Calculated properties

| crystal | symmetry | case | theory | remark | result |
|---|---|---|---|---|---|
| amorphous Ga2O3 | - | O atom (bonded to 3 Ga at 1.81 to 2.05 Å), defect-free, quenched sample 7 | LAK on r²SCAN geometries | such values missed their lab check; a learned potential made the glass | quadrupole coupling C_Q of ¹⁷O 4.43 MHz |
| Co interstitial defect in hydrogenated amorphous silicon nitride with excess Si (SiN:H, 13 at.% H) | - | charge +2, mean over cells' lowest sites | r2SCAN meta-GGA | this method missed its lab check; the glass is a bond-switching model; charge or spin leaves the guest in some cells | distance from Co to its nearest atom 1.68 Å |
| Zr at the coincidence interface of Mo(110) with N-terminated TiN(111) | - | one solute atom per 0.98 nm², matched at 14:13 surface cells, rotated by 0.8°, TiN strained by 0.2% and -2.7% | RPBE | the same calculation in r2SCAN missed its lab check; an idealized interface, with no sites tried inside the TiN; the fracture surfaces are metastable | Rice-Wang change in the work of separation per solute atom (negative if embrittling) (solute on the Mo fracture surface) 0.23 eV |
| O3 adsorbed on bare Ag(111) | - | coverage 0.87 per nm², intact | r²SCAN+rVV10 | - | net Bader charge on the adsorbate -0.98 e; work function change on adsorption 0.54 eV |
| fluorine-terminated m-HfO2(-111) with a F surface density of 18.3 nm⁻² | - | reaction Hf(acac)2* + F* + Hacac(g) → Hf(acac)3* + HF(g) at a top Hf atom (originally bonded to 6 F; already out on the surface, 6.3 Å from its lattice site), in a rebuilt form of the surface, 1.31 nm² cell | r²SCAN+rVV10 | not checked against measurements; crowded by its periodic images; the surface has many rebuilt forms, and lower ones may exist; the surface is metastable, as it has a lower form | reaction energy of the ligand's uptake -0.06 eV |
| gaseous SnF(NH2)3 | - | name: triamidofluorotin | binary-encounter-Bethe (BEB) theory on Hartree-Fock orbitals with an ωB97M-V threshold | this method missed its lab check | peak total electron-impact ionization cross section 11.6 Å² |
| amorphous In-Ga-Zn-O (In:Ga:Zn = 1:1:4) | - | O atom (bonded to 1 In, 2 Ga and 1 Zn; to 1 In, 1 Ga and 1 Zn without the defect; 3.76 Å from the defect) at an O vacancy (charge +2; the missing O was bonded to 1 In, 1 Ga and 2 Zn; nearest metals Zn at 2.6 Å, In at 2.6 Å, Ga at 2.7 Å, Zn at 2.8 Å and Ga at 3.2 Å) | LAK on r²SCAN geometries | such values missed their lab check; a learned potential made the glass | quadrupole coupling C_Q of ¹⁷O -2.42 MHz |
| ferroelectric LiNbO3 | R3c | rhodium-for-lithium substitution (Rh_Li) | HSE06 hybrid DFT | less sure for a partly filled d or f shell; a charge may not be stable; the host's gap is unsure | transition level above valence band (+2/+1) 3.81 eV; transition level below conduction band (+2/+1) 1.32 eV; transition level above valence band (+1/0) 3.81 eV; transition level below conduction band (+1/0) 1.32 eV |